| Crystal | Space group | Theory | States at Fermi level with spin-orbit coupling [per eV per atom] |
|---|---|---|---|
| Ba4N12Te | No. 148 | DFT (r2SCAN) | 0.42 |